compound, symmetry, system, theory, E_form [eV]
Hf2SiAsTe2, -, "neutral vacancy on the Si sublattice (V(Si)) in a sheet, 54-atom simulation cell, with respect to the elemental phases", DFT-r2SCAN, 0.77
GaBPSb, P3m1, "neutral vacancy on the Sb sublattice (V(Sb)), 36-atom simulation cell, with respect to the elemental phases", DFT-r2SCAN, 4.05